Simulation summary

CHNH2* → NH2* + CH* on Al/Rh-terminated RhAl(110) / r²SCAN+rVV10//rev-vdW-DF2 (remark: not checked against measurements) / energy change of the surface reaction, each species adsorbed on its own -0.03 eV
wurtzite-structure Al0.75Sc0.25N with 6.25% cation-site occupancy by silicon and 2.08% charge-compensating metal-site vacancies, (0001)-oriented film at -2% biaxial strain, single Al32Sc12Si3N48 special quasirandom structure, monodomain / r²SCAN+rVV10 (remark: this method missed its lab check) / out-of-plane d33,f of a substrate-clamped film 5.82 pm/V
amorphous In-Ga-Zn oxide (In:Ga:Zn = 1:2:1), O atom (bonded to 1 In and 2 Ga; 3.93 Å from the defect) at interstitial H (charge -1; as a hydroxyl; nearest metals Zn at 2.5 Å, Zn at 2.5 Å, Zn at 2.5 Å, Ga at 3.2 Å and Ga at 3.2 Å) / LAK on r²SCAN geometries (remark: such values missed their lab check; a learned potential made the glass; metals trap two of the electrons, and in HSE06 such forms are almost never as stable as charge +1; includes a lasting rearrangement of the glass) / ¹⁷O quadrupole coupling constant (C_Q) 5.27 MHz
Ruddlesden-Popper phase Sr3Ti2O7 with 1 Zr substituted for Ti in a cell of 2 formula units, fully relaxed, space group C2 / DFT-PBEsol (remark: not checked against measurements; its symmetry isn't settled; a negative frequency is imaginary) / softest optical mode frequency at Γ (24 atoms per cell, LO-TO splitting not included) -3 cm^-1 / highest zone-centre optical phonon frequency in the 24-atom cell without LO-TO splitting 816 cm^-1